crystal  symmetry  system  functional  atomic volume [Å^3/atom]
tetragonal O8 P1 V1 Y2  I-4m2, #119  biaxial ε∥ = -3%, (001) plane  r2SCAN  12.1
trigonal C5 Si4 Zr1  P3m1, #156  -  PBEsol  11.4